1. sigma-9 (114)[1-10] symmetric tilt grain boundary in bcc W containing Mg, replacing the least crowded tungsten atom, one solute atom for every 0.85 nm²: DFT-r2SCAN (remark: this method missed its lab check) solute binding energy relative to a substitutional site in bulk W, negative if bound -1.36 eV